Relaxed structures from a DFT study of F on O's site next to S on O's site in SiO2 (P3221)

They can include metastable forms and reference structures, such as a clean host or a free molecule. Learned potentials proposed many of the starting structures, and made any amorphous part.

A periodic cell (FO94SSi48, net moment 1 μB), relaxed in HSE06:
144
Lattice="-12.2981 4.2602 0 -2.4596 -12.7805 0 7.3788 4.2602 10.8321" pbc="T T T"
Si -6.037 -10.525 0.028
Si -5.985 -2.053 0.018
Si -1.065 -1.997 0.007
Si -8.485 2.516 0.277
O -11.984 -6.095 0.53
O -2.124 -6.127 0.637
O -7.073 -6.037 0.64
O -9.539 -1.904 0.605
O -4.523 -1.791 0.625
O -11.904 2.519 0.65
O -4.581 -10.239 0.651
O -6.952 2.64 0.715
O -2.141 -11.025 1.129
O -4.609 -6.762 1.145
O -11.965 -2.663 1.133
O -9.527 -6.78 1.16
O -2.057 -2.478 1.188
O -7.034 -2.431 1.182
O -4.55 1.785 1.228
O -9.444 2.289 1.551
Si -11.005 -6.51 1.738
Si -3.577 -10.756 1.804
Si -1.089 -6.565 1.792
Si -6.053 -6.504 1.799
Si -3.528 -2.254 1.8
Si -8.512 -2.246 1.794
Si -5.991 2.057 1.882
Si -11.004 2.211 1.948
O -11.51 -7.864 2.449
O -4.083 -3.632 2.408
O -6.559 -7.87 2.48
O -1.571 -7.911 2.524
O -8.988 -3.605 2.515
O -6.58 0.681 2.464
O -1.661 0.659 2.456
O -11.4 0.768 2.537
O -10.978 -5.311 2.812
O -0.96 -5.346 2.84
O -5.981 -5.359 2.929
O -8.495 -1.057 2.885
O -3.475 -9.647 2.969
O -3.502 -1.13 2.955
O 1.148 -0.905 3.077
O -5.932 3.148 3.065
Si -10.069 -4.21 3.545
Si -2.591 -8.478 3.63
Si -5.05 -4.208 3.56
Si -0.108 -4.203 3.582
Si -7.552 0.044 3.585
Si -2.588 0.022 3.61
Si -10.018 4.375 3.622
Si -7.449 -8.478 3.676
O -3.531 -7.275 4.115
O -11.017 -3.062 4.157
O -6.002 -3.065 4.17
O -1.101 -3.102 4.21
O -8.486 1.179 4.235
O 1.494 1.378 4.207
O -8.361 -7.327 4.331
O -3.538 1.143 4.266
O -4.106 -4.787 4.723
O -9.281 -4.894 4.765
O 0.753 -4.845 4.784
O -6.651 -0.61 4.751
O -1.661 -0.603 4.772
O -9.123 3.671 4.764
O -4.04 3.66 4.8
O -1.779 -9.044 4.911
Si -3.72 -6.225 5.325
Si 1.216 -6.266 5.377
Si -8.653 -6.202 5.432
Si -6.123 -1.998 5.372
Si -1.178 -2.006 5.395
Si -8.574 2.292 5.395
Si -3.61 2.252 5.438
Si 1.297 2.353 5.459
O -9.634 -1.833 6.046
O -7.122 2.544 6.039
O -2.339 -6.029 6.132
F -7.327 -5.722 6.111
O -4.688 -1.763 6.062
O 0.26 -1.796 6.083
O -2.165 2.438 6.121
O -4.934 -6.762 6.217
O 2.698 2.631 6.195
O 0.163 -6.774 6.488
O -7.154 -2.54 6.485
O -2.216 -2.524 6.511
O 0.302 1.62 6.492
O 2.734 -2.498 6.551
O -4.668 1.775 6.553
O -7.16 5.993 6.569
Si -1.252 -6.514 7.207
Si -8.586 -2.303 7.175
Si -3.659 -2.3 7.181
Si 1.286 -2.295 7.219
Si -1.123 1.841 7.191
Si -6.123 2.023 7.194
Si 3.721 2.012 7.279
O -4.159 -3.686 7.817
O -1.662 0.459 7.804
O -6.644 0.633 7.816
Si -2.794 5.765 7.793
O -1.748 -7.885 7.89
O 3.215 -7.931 7.86
O 0.792 -3.689 7.854
O 3.175 0.616 7.855
O -4.078 4.757 7.896
O 3.811 -5.425 8.311
O -1.101 -5.414 8.373
O -3.567 -1.221 8.376
O 1.375 -1.202 8.402
O -0.928 2.887 8.397
O -6.063 3.132 8.363
O -5.755 -5.617 8.507
O 3.874 3.063 8.488
Si -4.994 -4.312 9.044
Si -0.143 -4.295 9.02
Si -2.61 -0.089 8.991
Si 2.324 -0.07 9.039
Si -7.541 -0.045 8.969
Si -0.073 4.092 9.026
Si -5.07 4.204 9.039
Si 2.35 -8.547 9.071
O -6.038 -3.237 9.638
O -3.53 1.088 9.583
O 1.419 -7.415 9.735
O 3.827 -3.207 9.682
O -1.062 -3.145 9.666
O -5.932 5.396 9.693
O 1.393 1.015 9.769
O -6.576 -0.705 10.078
O 3.333 -0.688 10.132
O 1.001 3.57 10.095
S -1.601 5.002 10.131
O 0.786 -4.92 10.178
O -3.962 -4.715 10.236
O -1.688 -0.665 10.18
O -4.231 3.509 10.231
O 5.795 3.645 10.201
Si -6.077 -2.072 10.758
Si 3.798 -2.066 10.818
Si -1.144 -2.033 10.828
Si -3.619 2.139 10.8

A periodic cell (FO94SSi48, net moment 1 μB), relaxed in HSE06:
144
Lattice="-12.2981 4.2602 0 -2.4596 -12.7805 0 7.3788 4.2602 10.8321" pbc="T T T"
Si -3.625 -6.289 0.049
Si -10.982 -1.959 0.005
Si -1.198 -1.946 0.087
O -4.658 -10.481 0.355
O -11.851 -6.019 0.529
O -7.038 -6.014 0.607
O -9.524 -1.74 0.648
O -7.123 2.507 0.648
O -2.166 -6.054 0.678
O -4.657 -1.734 0.676
O -12.055 2.567 0.757
O -7.091 -2.522 1.143
O -4.666 1.777 1.077
O -9.463 -6.754 1.189
O -4.622 -6.794 1.211
O -2.218 -2.458 1.23
O -11.98 -2.433 1.174
O -9.581 1.779 1.153
S -2.004 -11.032 1.761
Si -4.07 -10.899 1.779
Si -10.937 -6.498 1.782
Si -6.096 -6.543 1.808
Si -1.13 -6.479 1.838
Si -8.531 -2.255 1.808
Si -3.7 -2.311 1.841
Si -6.101 1.995 1.781
Si -11 2.044 1.859
O -6.657 -7.919 2.413
O -4.218 -3.737 2.378
O -2.088 0.47 2.366
O -6.584 0.603 2.429
O -11.495 -7.851 2.452
O -1.553 -7.849 2.547
O -9.043 -3.626 2.473
O 0.805 -3.602 2.501
F -4.682 -9.837 2.786
O -10.926 -5.364 2.925
O -6.067 -5.453 2.996
O -1.092 -5.325 2.96
O -8.451 -1.136 2.965
O 1.441 -1.125 3.034
O -6.013 3.085 2.961
O -3.731 -1.324 3.127
Si -7.541 -8.552 3.601
Si -9.988 -4.256 3.619
Si -5.106 -4.313 3.6
Si -0.137 -4.233 3.644
Si -7.502 -0.009 3.608
Si -9.916 4.288 3.648
Si -2.465 -8.547 3.694
Si -2.828 -0.114 3.679
O -8.466 -7.409 4.251
O -3.481 -7.428 4.307
O -6.007 -3.157 4.262
O -10.913 -3.12 4.279
O -1.068 -3.103 4.304
O -8.414 1.134 4.274
O -3.721 1.026 4.375
O 1.47 1.107 4.41
O -4.145 -4.919 4.742
O -1.731 -0.621 4.746
O -8.921 3.656 4.744
O -9.086 -4.923 4.778
O 0.79 -4.886 4.788
O -6.575 -0.65 4.76
O -4.155 3.6 4.763
O -1.491 -9.089 4.888
Si -8.522 -6.292 5.408
Si -3.613 -6.277 5.421
Si 1.3 -6.265 5.439
Si -6.074 -2.031 5.413
Si -1.162 -1.962 5.432
Si -3.648 2.235 5.447
Si -8.489 2.266 5.419
Si 1.387 2.271 5.516
O -7.061 -6.013 6.025
O -2.144 2.433 5.995
O -2.167 -5.99 6.062
O -9.549 -1.771 6.099
O -4.628 -1.775 6.074
O 0.287 -1.665 6.065
O -7.051 2.499 6.098
O 2.839 2.472 6.163
O 2.746 -2.457 6.542
O 0.284 -6.753 6.59
O -4.622 -6.749 6.593
O -7.088 -2.522 6.569
O -2.153 -2.456 6.605
O 0.323 1.806 6.635
O -7.009 5.951 6.599
O -4.589 1.851 6.699
Si -6.082 -6.487 7.216
Si -1.176 -6.506 7.218
Si -8.528 -2.268 7.241
Si -3.613 -2.231 7.239
Si 1.296 -2.217 7.197
Si -1.163 2.016 7.21
Si 3.849 1.91 7.275
Si -6.068 2.059 7.293
O 0.742 -3.607 7.795
O -1.702 -7.875 7.876
O 3.247 -7.897 7.913
O -4.114 -3.61 7.895
O 3.31 0.529 7.897
O -1.668 0.644 7.885
O -6.585 0.672 7.919
O -4.173 4.943 7.893
O -1.15 3.168 8.341
O -1.131 -5.365 8.357
O 3.874 -5.394 8.382
O -6.023 -5.344 8.353
O 1.383 -1.152 8.403
O -3.557 -1.095 8.383
O -6.042 3.191 8.443
O 3.937 2.993 8.454
Si 2.298 -8.547 9.044
Si -5.079 -4.23 9.024
Si -0.181 -4.223 8.963
Si -7.525 0.018 9.047
Si -2.609 0.028 9.041
Si -0.19 4.27 9.015
Si 2.335 -0.03 9.055
Si -5.082 4.323 9.072
O 1.2 -7.467 9.54
O -6.015 -3.077 9.662
O -1.086 -3.089 9.651
O 3.81 -3.142 9.713
O 1.417 1.143 9.663
O -3.539 1.169 9.69
O -1.115 5.408 9.675
O -5.997 5.457 9.759
O 0.768 -4.892 10.084
O -4.175 -4.871 10.192
O -6.566 -0.581 10.203
O -1.678 -0.606 10.197
O 3.229 -0.65 10.242
O 0.737 3.616 10.163
O -4.115 3.682 10.191
O 5.666 3.699 10.27
Si 1.19 -6.321 10.668
Si -1.129 -1.982 10.824
Si -5.977 -1.939 10.806
Si 1.289 2.256 10.823
Si -1.195 6.528 10.83

A periodic cell (FO94SSi48, charge -1), relaxed in HSE06:
144
Lattice="-12.2981 4.2602 0 -2.4596 -12.7805 0 7.3788 4.2602 10.8321" pbc="T T T"
Si -5.996 -10.49 0.004
Si -8.543 -6.291 0.004
Si -10.956 -1.931 0
Si -6.144 -2.146 0.109
O -2.16 -6.176 0.417
O -4.542 -10.275 0.647
O -11.969 -6.013 0.594
O -7.094 -6.021 0.647
O -6.997 2.504 0.617
O -12.003 2.567 0.637
O -4.676 -1.864 0.696
O -9.499 -1.742 0.661
O -2.172 -2.551 1.084
O -11.996 -2.374 1.137
O -4.553 1.762 1.144
O -9.476 1.923 1.127
O -2.097 -10.993 1.193
O -9.542 -6.799 1.165
O -4.624 -6.739 1.152
O -7.119 -2.735 1.253
Si -1.2 -6.446 1.69
Si -10.947 2.069 1.736
Si -3.55 -10.724 1.831
Si -11.011 -6.562 1.773
Si -6.07 -6.479 1.811
Si -8.555 -2.294 1.85
Si -3.583 -2.289 1.809
Si -6.009 2.005 1.79
F -11.366 0.633 2.19
O -11.583 -7.943 2.373
O -1.587 -7.834 2.426
O -6.572 -7.852 2.481
O -9.211 -3.601 2.506
O -4.065 -3.645 2.521
O -6.535 0.639 2.459
O -1.605 0.688 2.494
O -1.337 -5.177 2.642
O -3.495 -9.562 2.94
O -6.008 -5.332 2.933
O -3.486 -1.088 2.882
O -5.948 3.131 2.94
O -10.945 -5.499 2.975
O 1.355 -1.185 2.991
O -8.393 -1.132 2.952
Si -7.501 -8.507 3.62
Si -2.544 -8.425 3.589
Si -5.089 -4.212 3.642
Si -7.498 0.03 3.603
Si -2.59 0.041 3.591
Si -10.011 4.25 3.589
Si -10.065 -4.335 3.651
O -3.427 -7.255 4.216
Si -1.463 -4.755 4.228
O -1.519 -3.074 4.226
O -6.025 -2.997 4.154
O 1.373 1.141 4.239
O -8.441 1.183 4.21
O -3.556 1.171 4.211
O -8.473 -7.415 4.282
O -11.08 -3.335 4.377
O -1.636 -9.124 4.733
O -9.043 3.665 4.738
O -9.048 -4.925 4.75
O -6.616 -0.558 4.82
O -1.702 -0.557 4.793
O -4.116 3.647 4.779
O -4.308 -4.781 4.906
S 0.641 -4.664 4.879
Si -8.517 -6.281 5.431
Si -3.324 -6.062 5.361
Si -6.053 -1.958 5.382
Si -1.26 -1.989 5.386
Si -8.544 2.279 5.388
Si -3.62 2.254 5.405
Si 1.311 2.277 5.389
Si 1.274 -6.484 5.549
O -7.069 -6.014 6.048
O -9.481 -2.013 6
O 0.245 -1.824 5.951
O -4.587 -1.698 5.999
O 2.765 2.497 6.046
O -7.107 2.524 6.071
O -2.178 2.469 6.078
O -4.529 -6.67 6.429
O -2.155 -6.396 6.474
O 2.724 -2.477 6.522
O -4.65 1.733 6.531
O 0.298 1.787 6.548
O -6.987 -2.535 6.565
O -7.078 6.021 6.588
O -2.15 -2.382 6.679
O 0.429 -7.038 6.81
Si -5.939 -6.494 7.112
Si 1.249 -2.256 7.136
Si -8.459 -2.357 7.187
Si -3.641 -2.164 7.22
Si -6.076 2.036 7.212
Si -1.144 2.01 7.224
Si 3.765 2.027 7.219
Si -1.005 -6.737 7.49
O -4.16 -3.541 7.844
O -4.016 4.906 7.789
O -8.923 -3.713 7.913
O 0.805 -3.589 7.916
O -1.641 0.634 7.9
O -6.615 0.687 7.9
O 3.226 0.666 7.879
O 1.301 -1.067 8.234
O -5.923 -5.41 8.329
O 3.859 -5.432 8.277
O -5.92 3.185 8.327
O 1.08 4.683 8.263
O -3.625 -1.033 8.37
O -1.06 3.136 8.374
O 3.853 3.153 8.371
O -0.908 -5.505 8.529
Si 2.345 -8.511 9.028
Si -5.033 -4.256 8.986
Si -7.56 -0.032 8.987
Si -2.613 0.028 9.036
Si 2.257 -0.009 8.972
Si -4.956 4.319 8.952
Si -0.067 -4.263 9.083
Si -0.13 4.172 9.178
O 1.455 -7.318 9.646
O 3.698 -3.245 9.628
O -5.899 5.451 9.612
O -6 -3.182 9.704
O -1.072 -3.168 9.702
O 1.331 1.096 9.693
O -3.507 1.186 9.695
O -1.046 5.395 9.686
O -4.01 -4.843 10.091
O -6.619 -0.669 10.134
O 3.179 -0.714 10.088
O -4.033 3.701 10.125
O -1.711 -0.669 10.178
O 5.67 3.641 10.228
O 0.904 -4.809 10.254
O 0.569 3.489 10.455
Si 3.707 -2.082 10.746
Si -6.058 -2.015 10.813
Si 6.237 2.256 10.808
Si -1.07 6.572 10.785
